Computed values

With r2SCAN meta-GGA, we obtain for MgN4Ta2 [Cmcm] an electron effective mass along [100] of 0.35 mₑ, an electron effective mass along c of 1.4 mₑ and a conduction-band effective mass along b of 1.6 mₑ. Calculations on InLiO6Si2 [C2/c] with r2SCAN meta-GGA yield an electron effective mass along [100] of 0.45 mₑ, a conduction-band effective mass along b of 0.47 mₑ and an electron effective mass perpendicular to the ab plane of 0.52 mₑ.